1. Al2InP2N (#119): r2SCAN heat of formation -0.60 eV atom⁻¹
2. V3HfN4 (#25): PBEsol heat of formation -1.31 eV atom⁻¹
3. Ni8MoCr (#83): optB88-vdW heat of formation -0.05 eV atom⁻¹
4. KRb3Se2 (#115): MS2 (remark: doubtful: it includes the strain energy of another functional's geometry) heat of formation -1.14 eV atom⁻¹